Relaxed structures from a DFT study of Te on Sb's site at the Sb core of the 90° Shockley partial in GaSb (F-43m)

They can include metastable forms and reference structures, such as a clean host or a free molecule. Learned potentials proposed many of the starting structures, and made any amorphous part.

The defect in the dipole's cell (Ga288Sb287Te, charge -3), relaxed in r2SCAN:
576
Lattice="21.2393 -21.3152 0.0118 23.7565 21.3152 -0.032 0 0 17.3492" pbc="T T T"
Sb 22.106 -18.213 0.028
Ga 24.578 -17.308 0.021
Sb 16.934 -14.692 0.009
Sb 24.478 -14.651 0.011
Ga 19.445 -13.784 0.013
Ga 26.943 -13.71 0.002
Sb 11.877 -11.138 0.01
Sb 19.433 -11.116 0.009
Sb 26.921 -11.068 -0.003
Ga 21.944 -10.22 0.005
Sb 21.995 -7.558 0.007
Ga 16.987 -6.666 0
Ga 24.505 -6.653 0.001
Ga 9.316 -6.628 0.013
Sb 32.003 -4.056 0.004
Sb 9.227 -3.961 0.02
Sb 17.116 -4.002 -0.004
Sb 24.639 -3.996 0.006
Ga 4.17 -3.099 0.024
Ga 19.669 -3.125 0.003
Ga 27.153 -3.081 -0.004
Sb 34.987 -0.594 -0.009
Sb 20.015 -0.476 0.003
Sb 41.361 -0.495 -0.002
Sb 27.452 -0.433 0.01
Ga 38.811 0.315 -0.008
Ga 22.534 0.439 -0.004
Ga 29.988 0.461 -0.003
Sb 38.275 2.966 -0.009
Sb 22.838 3.09 -0.005
Sb 30.391 3.105 -0.007
Sb 15.505 3.23 -0.004
Ga 32.995 3.929 -0.011
Ga 17.985 4.042 -0.005
Ga 25.359 4.001 -0.006
Ga 40.77 3.952 -0.013
Sb 33.055 6.616 -0.014
Sb 18.062 6.673 -0.013
Sb 25.491 6.661 -0.01
Ga 20.549 7.545 -0.01
Ga 35.608 7.467 -0.017
Ga 28.011 7.556 -0.011
Sb 20.587 10.187 -0.014
Sb 28.06 10.219 -0.013
Ga 15.623 11.02 -0.014
Ga 23.07 11.098 -0.013
Ga 30.578 11.109 -0.015
Sb 23.045 13.749 -0.013
Sb 30.561 13.776 -0.017
Ga 18.094 14.554 -0.014
Ga 25.532 14.655 -0.012
Sb 25.437 17.309 -0.009
Ga 20.44 18.171 -0.009
Sb 3.813 -0.443 0.119
Ga 8.608 0.434 0.08
Ga 1.281 0.452 0.072
Ga 14.941 0.669 0.346
Ga 12.655 0.663 1.345
Sb 13.239 -3.874 2.002
Sb 11.864 3.155 2.022
Sb 30.634 -11.068 2.138
Ga 13.182 -6.568 2.093
Ga 15.867 -3.061 2.144
Ga 7.025 4.068 2.125
Ga 14.274 4.146 2.128
Ga 9.414 7.616 2.094
Sb 18.337 -18.23 2.19
Ga 20.828 -17.319 2.191
Sb 20.725 -14.661 2.181
Sb 28.187 -14.605 2.153
Ga 15.626 -13.839 2.181
Ga 23.22 -13.764 2.176
Sb 15.643 -11.141 2.17
Sb 23.198 -11.106 2.172
Ga 10.626 -10.188 2.182
Ga 18.164 -10.232 2.181
Ga 25.689 -10.193 2.171
Ga 33.133 -10.243 2.153
Sb 18.217 -7.555 2.187
Sb 33.113 -7.605 2.16
Sb 10.644 -7.483 2.175
Sb 25.736 -7.541 2.169
Ga 35.629 -6.889 2.163
Ga 20.747 -6.672 2.179
Ga 28.234 -6.643 2.157
Te 35.631 -4.2 2.161
Sb 5.475 -3.965 2.198
Sb 20.882 -4.008 2.188
Sb 28.353 -3.991 2.163
Ga 38.143 -3.17 2.169
Ga 23.414 -3.102 2.177
Ga 30.851 -3.089 2.164
Ga 7.982 -3.021 2.234
Sb 37.616 -0.605 2.175
Sb 31.182 -0.454 2.163
Sb 16.409 -0.442 2.243
Sb 23.698 -0.449 2.194
Ga 33.747 0.316 2.159
Ga 18.902 0.428 2.201
Ga 42.518 0.436 2.172
Ga 26.232 0.466 2.176
Sb 34.236 2.978 2.158
Sb 4.592 3.107 2.177
Sb 19.138 3.084 2.165
Sb 26.59 3.114 2.164
Ga 36.886 3.776 2.159
Ga 21.634 3.984 2.169
Ga 29.145 4.002 2.162
Sb 36.866 6.507 2.152
Sb 21.76 6.64 2.16
Sb 29.264 6.67 2.158
Sb 14.343 6.757 2.157
Ga 16.844 7.543 2.157
Ga 31.808 7.539 2.156
Ga 24.258 7.551 2.161
Sb 16.866 10.171 2.154
Sb 24.311 10.21 2.158
Sb 31.855 10.224 2.152
Ga 19.348 11.054 2.156
Ga 26.813 11.117 2.158
Sb 19.327 13.691 2.155
Sb 26.8 13.778 2.159
Ga 21.79 14.626 2.155
Ga 29.307 14.686 2.16
Sb 21.689 17.273 2.154
Ga 24.148 18.194 2.154
Sb 23.799 20.849 2.173
Ga 5.11 0.465 2.267
Sb 7.697 -0.354 2.423
Sb 12.668 -0.385 3.873
Ga 12.09 -2.984 4.226
Ga 10.662 4.117 4.221
Sb 10.649 6.746 4.245
Sb 16.938 -14.701 4.348
Sb 24.476 -14.647 4.344
Ga 26.955 -13.742 4.335
Sb 11.878 -11.14 4.347
Sb 19.437 -11.125 4.343
Sb 26.926 -11.09 4.333
Ga 14.387 -10.191 4.328
Ga 21.946 -10.226 4.341
Ga 29.411 -10.193 4.316
Sb 22.001 -7.565 4.34
Sb 29.436 -7.55 4.327
Sb 14.415 -7.49 4.303
Ga 24.507 -6.651 4.337
Ga 31.93 -6.696 4.341
Sb 32.003 -4.058 4.323
Sb 24.647 -3.996 4.338
Ga 27.159 -3.083 4.334
Sb 34.984 -0.595 4.326
Sb 27.459 -0.435 4.332
Ga 29.993 0.461 4.333
Sb 38.274 2.963 4.329
Sb 15.423 3.095 4.274
Sb 22.846 3.091 4.339
Sb 30.392 3.104 4.33
Sb 8.198 3.233 4.328
Ga 32.996 3.927 4.328
Ga 40.769 3.945 4.327
Ga 17.913 3.965 4.327
Ga 25.368 4.007 4.335
Sb 18.034 6.617 4.323
Sb 33.057 6.614 4.324
Sb 25.502 6.671 4.329
Ga 20.523 7.513 4.328
Ga 35.61 7.465 4.32
Ga 13.123 7.608 4.324
Ga 28.024 7.575 4.327
Sb 13.121 10.23 4.324
Sb 20.57 10.163 4.325
Sb 28.085 10.245 4.324
Ga 15.627 11.031 4.317
Ga 23.055 11.082 4.325
Ga 30.61 11.154 4.32
Sb 15.63 13.657 4.338
Sb 23.03 13.736 4.325
Sb 30.628 13.84 4.321
Ga 18.099 14.56 4.324
Ga 25.515 14.643 4.324
Sb 25.41 17.297 4.324
Ga 20.447 18.175 4.322
Sb 22.11 -18.208 4.358
Ga 24.586 -17.301 4.355
Ga 19.447 -13.791 4.35
Ga 16.96 -6.629 4.354
Ga 9.401 -6.51 4.354
Sb 39.258 -4.129 4.354
Sb 17.054 -3.954 4.366
Sb 9.428 -3.797 4.36
Ga 34.466 -3.162 4.415
Ga 4.133 -3.11 4.353
Ga 19.629 -3.105 4.353
Sb 3.771 -0.452 4.36
Sb 19.965 -0.455 4.435
Sb 41.369 -0.491 4.354
Ga 38.817 0.314 4.351
Ga 15.152 0.42 4.392
Ga 22.504 0.441 4.387
Ga 1.254 0.454 4.353
Ga 8.802 0.67 4.694
Ga 11.08 0.657 5.697
Sb 11.812 3.151 6.37
Ga 9.418 7.588 6.434
Sb 18.34 -18.234 6.529
Ga 20.831 -17.323 6.528
Sb 20.728 -14.663 6.521
Sb 28.179 -14.604 6.519
Ga 15.624 -13.84 6.51
Ga 23.223 -13.766 6.516
Sb 15.643 -11.144 6.493
Sb 23.198 -11.106 6.511
Sb 30.631 -11.09 6.478
Ga 10.625 -10.191 6.514
Ga 18.167 -10.242 6.509
Ga 25.69 -10.193 6.5
Ga 33.117 -10.232 6.501
Sb 18.227 -7.57 6.504
Sb 33.122 -7.609 6.507
Sb 10.642 -7.489 6.519
Sb 25.735 -7.54 6.505
Ga 35.618 -6.818 6.512
Ga 20.754 -6.679 6.507
Ga 13.176 -6.572 6.492
Ga 28.232 -6.638 6.498
Sb 35.648 -4.215 6.515
Sb 5.446 -3.996 6.51
Sb 20.893 -4.019 6.504
Sb 28.359 -3.987 6.5
Sb 13.226 -3.877 6.482
Ga 38.063 -3.202 6.518
Ga 23.425 -3.11 6.507
Ga 30.865 -3.098 6.506
Ga 7.94 -3.05 6.508
Sb 37.62 -0.615 6.521
Sb 23.757 -0.461 6.519
Sb 31.174 -0.458 6.504
Ga 33.744 0.307 6.506
Ga 42.562 0.434 6.52
Ga 26.274 0.467 6.508
Sb 34.235 2.972 6.495
Sb 4.582 3.117 6.516
Sb 19.109 3.074 6.504
Sb 26.599 3.116 6.503
Ga 36.883 3.774 6.497
Ga 14.296 4.011 6.459
Ga 21.618 3.972 6.5
Ga 29.15 4.005 6.5
Ga 7.027 4.074 6.522
Sb 36.865 6.506 6.49
Sb 21.751 6.631 6.497
Sb 14.322 6.662 6.476
Sb 29.266 6.673 6.496
Ga 16.816 7.515 6.484
Ga 24.251 7.542 6.495
Ga 31.809 7.541 6.491
Sb 16.852 10.152 6.486
Sb 24.304 10.201 6.493
Sb 31.853 10.225 6.489
Ga 19.337 11.046 6.492
Ga 26.806 11.104 6.491
Sb 19.322 13.687 6.497
Sb 26.786 13.763 6.49
Ga 21.786 14.627 6.494
Ga 29.289 14.663 6.483
Sb 21.691 17.278 6.494
Ga 24.154 18.2 6.497
Sb 23.862 20.863 6.52
Ga 15.818 -3.02 6.558
Sb 7.35 -0.432 6.613
Ga 18.661 0.434 6.593
Ga 4.869 0.456 6.565
Sb 16.061 -0.358 6.744
Sb 11.078 -0.414 8.202
Ga 29.41 -10.188 8.646
Sb 14.45 -7.542 8.637
Ga 11.724 -3.01 8.551
Ga 10.675 4.098 8.558
Sb 10.639 6.726 8.603
Ga 13.122 7.576 8.64
Sb 13.121 10.206 8.647
Sb 22.105 -18.213 8.702
Ga 24.578 -17.309 8.695
Sb 16.936 -14.69 8.684
Sb 24.478 -14.651 8.686
Ga 19.446 -13.783 8.687
Ga 26.943 -13.71 8.677
Sb 11.877 -11.137 8.685
Sb 19.433 -11.115 8.684
Sb 26.921 -11.068 8.672
Ga 14.397 -10.227 8.664
Ga 21.945 -10.219 8.68
Sb 21.995 -7.558 8.682
Sb 29.443 -7.546 8.661
Ga 16.987 -6.666 8.675
Ga 24.505 -6.653 8.677
Ga 31.934 -6.68 8.674
Ga 9.315 -6.628 8.688
Sb 39.26 -4.125 8.677
Sb 9.227 -3.961 8.695
Sb 17.116 -4.002 8.671
Sb 24.643 -3.996 8.68
Sb 32.02 -4.044 8.672
Ga 34.508 -3.202 8.675
Ga 4.168 -3.1 8.697
Ga 19.67 -3.124 8.679
Ga 27.158 -3.082 8.672
Sb 34.982 -0.618 8.66
Sb 20.015 -0.476 8.678
Sb 41.361 -0.495 8.676
Sb 27.454 -0.433 8.685
Ga 38.814 0.323 8.684
Ga 22.534 0.44 8.671
Ga 1.282 0.451 8.747
Ga 29.992 0.458 8.68
Sb 38.276 2.971 8.666
Sb 8.259 3.114 8.66
Sb 22.838 3.09 8.671
Sb 30.393 3.103 8.668
Sb 15.504 3.23 8.671
Ga 32.997 3.927 8.665
Ga 17.984 4.045 8.669
Ga 25.359 4.001 8.669
Ga 40.771 3.954 8.662
Sb 33.056 6.615 8.66
Sb 18.06 6.676 8.661
Sb 25.491 6.661 8.666
Ga 20.548 7.547 8.664
Ga 35.608 7.467 8.658
Ga 28.01 7.556 8.664
Sb 20.584 10.189 8.662
Sb 28.06 10.219 8.662
Ga 15.624 11.021 8.656
Ga 23.068 11.099 8.661
Ga 30.578 11.108 8.66
Sb 15.618 13.642 8.66
Sb 23.043 13.751 8.663
Sb 30.561 13.776 8.658
Ga 18.079 14.563 8.661
Ga 25.53 14.655 8.663
Sb 25.435 17.309 8.663
Ga 20.442 18.171 8.662
Sb 3.814 -0.444 8.793
Ga 8.607 0.433 8.754
Ga 14.941 0.669 9.02
Ga 12.655 0.663 10.019
Sb 13.238 -3.874 10.677
Sb 11.864 3.155 10.696
Sb 28.184 -14.609 10.828
Sb 15.644 -11.139 10.845
Sb 23.199 -11.105 10.846
Sb 30.63 -11.074 10.812
Ga 25.69 -10.193 10.845
Ga 33.125 -10.241 10.828
Sb 33.131 -7.614 10.834
Sb 25.738 -7.541 10.844
Ga 35.626 -6.81 10.837
Ga 13.182 -6.568 10.767
Ga 28.236 -6.642 10.832
Sb 35.64 -4.206 10.837
Sb 28.361 -3.99 10.837
Ga 38.063 -3.211 10.843
Ga 15.867 -3.06 10.818
Ga 30.864 -3.095 10.838
Sb 37.624 -0.622 10.849
Sb 31.197 -0.458 10.838
Ga 33.769 0.318 10.833
Ga 42.523 0.436 10.846
Sb 34.241 2.981 10.833
Sb 19.137 3.087 10.84
Sb 26.591 3.113 10.839
Ga 36.887 3.781 10.833
Ga 21.633 3.985 10.844
Ga 29.147 4.001 10.837
Ga 7.022 4.065 10.799
Ga 14.274 4.147 10.803
Sb 36.868 6.511 10.827
Sb 21.759 6.641 10.835
Sb 29.264 6.67 10.833
Sb 14.343 6.758 10.832
Ga 16.844 7.546 10.832
Ga 31.809 7.538 10.831
Ga 9.41 7.612 10.768
Ga 24.257 7.552 10.835
Sb 16.864 10.172 10.828
Sb 24.309 10.211 10.833
Sb 31.855 10.223 10.827
Ga 19.344 11.06 10.831
Ga 26.812 11.117 10.833
Sb 19.32 13.696 10.829
Sb 26.799 13.779 10.834
Ga 21.783 14.627 10.829
Ga 29.306 14.686 10.835
Sb 21.69 17.275 10.829
Ga 24.149 18.193 10.829
Sb 23.802 20.848 10.848
Sb 18.337 -18.229 10.865
Ga 20.828 -17.318 10.866
Sb 20.726 -14.661 10.856
Ga 15.627 -13.837 10.855
Ga 23.221 -13.763 10.85
Ga 10.626 -10.188 10.857
Ga 18.165 -10.231 10.855
Sb 18.218 -7.554 10.862
Sb 10.644 -7.483 10.85
Ga 20.748 -6.671 10.853
Sb 5.473 -3.965 10.873
Sb 20.885 -4.008 10.863
Ga 23.418 -3.102 10.851
Ga 7.98 -3.021 10.908
Sb 16.409 -0.441 10.917
Sb 23.698 -0.449 10.868
Ga 18.902 0.43 10.876
Ga 5.109 0.464 10.942
Ga 26.233 0.465 10.851
Sb 4.59 3.105 10.851
Sb 7.697 -0.355 11.098
Sb 12.668 -0.385 12.548
Ga 12.09 -2.984 12.9
Sb 15.422 3.096 12.948
Ga 10.662 4.117 12.896
Sb 10.648 6.745 12.919
Sb 22.11 -18.208 13.033
Ga 24.586 -17.301 13.03
Sb 16.939 -14.698 13.022
Sb 24.476 -14.648 13.019
Ga 19.448 -13.789 13.025
Ga 26.954 -13.743 13.01
Sb 11.879 -11.14 13.022
Sb 19.438 -11.123 13.018
Sb 26.926 -11.09 13.008
Ga 14.387 -10.19 13.003
Ga 21.948 -10.225 13.016
Ga 29.41 -10.191 12.988
Sb 22.003 -7.564 13.014
Sb 14.416 -7.49 12.977
Sb 29.441 -7.549 12.999
Ga 24.509 -6.65 13.011
Ga 31.934 -6.685 12.996
Ga 16.961 -6.629 13.029
Ga 9.4 -6.51 13.028
Sb 39.266 -4.12 13.007
Sb 17.055 -3.954 13.04
Sb 24.651 -3.996 13.013
Sb 32.02 -4.047 13.004
Sb 9.428 -3.797 13.035
Ga 34.508 -3.203 12.997
Ga 4.132 -3.111 13.029
Ga 19.63 -3.104 13.027
Ga 27.165 -3.083 13.007
Sb 34.982 -0.618 13.005
Sb 3.771 -0.453 13.036
Sb 41.371 -0.491 13.025
Sb 27.462 -0.435 13.006
Ga 38.821 0.322 13.008
Ga 1.255 0.454 13.027
Ga 29.997 0.458 12.999
Sb 38.276 2.97 13.003
Sb 22.846 3.092 13.013
Sb 30.394 3.102 13.004
Sb 8.197 3.232 13.003
Ga 32.998 3.926 13.002
Ga 40.771 3.948 13.001
Ga 17.912 3.967 13.002
Ga 25.368 4.008 13.009
Sb 18.032 6.619 12.999
Sb 33.058 6.613 12.999
Sb 25.502 6.671 13.003
Ga 20.522 7.515 13.003
Ga 35.611 7.466 12.995
Ga 13.122 7.609 12.999
Ga 28.024 7.575 13.001
Sb 13.123 10.23 12.995
Sb 20.568 10.165 12.999
Sb 28.085 10.245 12.998
Ga 15.629 11.033 12.996
Ga 23.052 11.084 13
Ga 30.61 11.154 12.995
Sb 15.622 13.651 12.992
Sb 23.028 13.738 12.998
Sb 30.627 13.84 12.995
Ga 18.084 14.569 12.998
Ga 25.513 14.643 12.999
Sb 25.408 17.297 13.001
Ga 20.45 18.174 13
Sb 19.965 -0.454 13.109
Ga 15.152 0.421 13.067
Ga 22.504 0.442 13.061
Ga 8.802 0.669 13.369
Ga 11.08 0.657 14.372
Sb 11.811 3.151 15.044
Sb 30.631 -11.089 15.15
Ga 14.296 4.011 15.135
Ga 9.418 7.588 15.107
Sb 18.341 -18.234 15.203
Ga 20.831 -17.323 15.203
Sb 20.728 -14.663 15.196
Sb 28.179 -14.604 15.194
Ga 15.624 -13.84 15.184
Ga 23.224 -13.766 15.191
Sb 15.643 -11.143 15.167
Sb 23.199 -11.106 15.186
Ga 10.625 -10.191 15.189
Ga 18.167 -10.242 15.183
Ga 25.69 -10.193 15.174
Ga 33.117 -10.232 15.169
Sb 18.227 -7.57 15.178
Sb 33.123 -7.609 15.166
Sb 10.642 -7.489 15.194
Sb 25.736 -7.539 15.179
Ga 35.619 -6.818 15.163
Ga 20.754 -6.679 15.181
Ga 13.176 -6.571 15.166
Ga 28.233 -6.637 15.167
Sb 35.649 -4.214 15.159
Sb 5.446 -3.996 15.185
Sb 20.893 -4.019 15.178
Sb 28.36 -3.987 15.179
Sb 13.226 -3.876 15.156
Ga 38.065 -3.202 15.166
Ga 23.425 -3.11 15.18
Ga 30.866 -3.098 15.17
Ga 7.941 -3.049 15.183
Ga 15.818 -3.02 15.232
Sb 37.622 -0.615 15.172
Sb 23.757 -0.461 15.193
Sb 31.176 -0.457 15.175
Ga 33.745 0.307 15.165
Ga 42.562 0.435 15.19
Ga 4.869 0.456 15.24
Ga 26.274 0.467 15.18
Sb 34.235 2.972 15.173
Sb 4.582 3.117 15.191
Sb 19.109 3.074 15.178
Sb 26.599 3.117 15.176
Ga 36.884 3.774 15.171
Ga 21.618 3.972 15.174
Ga 29.151 4.005 15.172
Ga 7.027 4.075 15.197
Sb 36.865 6.506 15.165
Sb 21.751 6.631 15.171
Sb 14.322 6.662 15.151
Sb 29.266 6.673 15.17
Ga 16.816 7.515 15.164
Ga 24.251 7.542 15.169
Ga 31.809 7.541 15.165
Sb 16.852 10.153 15.164
Sb 24.304 10.201 15.166
Sb 31.853 10.225 15.164
Ga 19.337 11.046 15.167
Ga 26.806 11.105 15.165
Sb 19.322 13.687 15.163
Sb 26.786 13.763 15.164
Ga 21.786 14.627 15.169
Ga 29.289 14.663 15.157
Sb 21.691 17.278 15.172
Ga 24.154 18.2 15.177
Sb 23.862 20.863 15.195
Sb 7.35 -0.432 15.288
Ga 18.661 0.434 15.268
Sb 16.061 -0.358 15.419
Sb 11.079 -0.414 16.877
Ga 11.724 -3.01 17.226
Ga 10.676 4.098 17.233
Ga 14.397 -10.227 17.339
Ga 29.411 -10.19 17.319
Sb 14.449 -7.542 17.312
Sb 29.438 -7.548 17.334
Ga 31.932 -6.693 17.33
Sb 39.252 -4.133 17.332
Ga 34.464 -3.158 17.254
Sb 8.259 3.115 17.334
Sb 10.639 6.728 17.277
Ga 13.123 7.576 17.315
Sb 13.12 10.207 17.317
Sb 15.626 13.65 17.314
